DFT results

r²SCAN gives gold substituting for zinc (Au_Zn) (site 4 of 5) in 15R-SZn (1/15 substitution) a lattice constant a of 3.808 Å, a lattice constant c of 47.16 Å, a mean distance from the doped site to its 4 nearest neighbours of 2.454 Å and a change in volume per atom of 0.831 %.
r²SCAN gives gallium substituting for platinum (Ga_Pt) in a sheet of PtSe₂ (1/12 substitution) a lattice constant a of 3.693 Å, a height between the outermost atoms of 2.736 Å, a mean distance from the doped site to its 6 nearest neighbours of 2.593 Å and a change in area per atom of -0.583 %.